Computed values

tetragonal SnOs₂Sc₄Ba [P4mm] by r²SCAN+rVV10 -> crystallographic density Dx 6.39 g/cc, energy relative to the most stable decomposition products 97 meV per atom, E_coh per atom 5.39 eV atom⁻¹, total density of states (TDOS) at EF 0.50 per eV per atom
NaLa10Ni2Ru8Si8O [Amm2] by r²SCAN -> crystallographic density Dx 6.46 g/cc, energy relative to the most stable decomposition products 41 meV per atom, E_coh per atom 5.55 eV atom⁻¹, total density of states (TDOS) at EF 0.49 per eV per atom